According to PBEsol, La₃RuZn₂ (No. 123) (-0.8% biaxial strain parallel to (001)) has a volume of 24 Å³/atom. At the HSE06 level, HfAuCu₄ (No. 216) shows a volume of 14 Å³/atom. According to PBEsol, Y₂ScInN₄ (No. 99) (+1% biaxial strain parallel to (001)) has a volume of 13 Å³/atom. According to LDA, InGa2BP4 (R3m) (-0.5% biaxial strain in the (0001) plane) has a volume of 19 Å³/atom. According to PET-OMat-S (machine-learned potential), Au₂SiSe₃ (No. 9) has a volume of 27 Å³/atom. At the PET-OMat-S+D3(BJ) (machine-learned potential) level, GaAl4N5 (I4/m) (at 4 GPa) shows a volume of 8 Å³/atom. At the LDA level, MgHgSn₂As₂P₂ (No. 5) shows a volume of 26 Å³/atom. According to MACE-MPA-0 (machine-learned potential), La2PdCu (Fm-3m) has a volume of 25 Å³/atom.